First-principles data

[DFT-r2SCAN] Si at the Σ9 (114)[1-10] symmetric tilt grain boundary in fcc Ir, substituting for Ir, 3.19 solute atoms per nm² (remark: a lower structure may exist): shortest Si-Ir distance = 2.43 Å, shortest Si-Si distance = 2.72 Å, Bader charge of the Si solute = 1.54 e, expansion normal to the boundary, relative to the clean one = -0.11 Å